* hexagonal tantalum mononitride (TaN) (P-62m), Ni replacing Ta (6-fold site), substitution level 1/18: r2SCAN+rVV10 (remark: doubtful: it includes the strain energy of another functional's geometry) substitution energy 3.97 eV
* rhombohedral ordered Ga1.25Al0.75NP (R3m), C replacing N (site 2 of 4), substitution level 1/12: rVV10 (remark: doubtful: it includes the strain energy of another functional's geometry) substitution energy 2.25 eV
* rhombohedral InSc3O6 (R-3), Y replacing Sc (site 1 of 2), substitution level 1/12: r2SCAN substitution energy 0.27 eV
* orthorhombic SnZrS3Se (Pmn2_1), Ga replacing Sn, substitution level 1/4: LDA (remark: doubtful: it includes the strain energy of another functional's geometry) substitution energy 0.41 eV
* hexagonal Au3Ir2Hf3 (P-62m), Pd replacing Au, substitution level 1/9: PBEsol substitution energy -0.18 eV
* monoclinic ordered Ga0.75Al0.25P0.5Sb0.5 (C2), Te replacing P, substitution level 1/8: r2SCAN+D3(BJ)+SOC (remark: doubtful: it includes the strain energy of another functional's geometry) substitution energy 1.34 eV
* ZrSnSe4 (Cmc21), Br substituting for Se (site 4 of 4), 1 in 24: PET-MAD-S 1.6+D3(BJ) (machine-learned potential) substitution energy -0.57 eV
* rocksalt scandium mononitride (Fm-3m), Pd replacing Sc, substitution level 1/16: r2SCAN substitution energy 6.56 eV
* wolframite-type ScNbO4 (P2/c), Au substituting for Sc, 1 in 4: r2SCAN+D3(BJ) substitution energy 11.40 eV
* tetragonal AlHf2Ge4 (P-4m2), Zr replacing Hf, substitution level 1/8: rev-vdW-DF2 (remark: doubtful: it includes the strain energy of another functional's geometry) substitution energy -0.38 eV
* In3AlAsSb3 (Amm2), Ge substituting for As, 1 in 4: r2SCAN substitution energy 1.23 eV
* cubic ZnAuGe (F-43m), Ni replacing Zn, substitution level 1/8: PBEsol substitution energy 0.74 eV
* HfZrNb2N4 (P-1), S substituting for N (next to 1 Hf, 3 Nb and 2 Zr), 1 in 16: PBEsol (remark: doubtful: the cell isn't fully relaxed) substitution energy 2.13 eV
* tetragonal PbTiO3 (P4mm), Cd substituting for Ti, 1 in 8: r2SCAN substitution energy 9.24 eV
* cubic RhLaSi (P2_13), Sn replacing Si, substitution level 1/8: vdW-DF2 (remark: doubtful: it includes the strain energy of another functional's geometry) substitution energy 0.73 eV
* L12 SnPd3 (Pm-3m), Fe replacing Pd, substitution level 1/24: vdW-DF2 (remark: doubtful) substitution energy 1.10 eV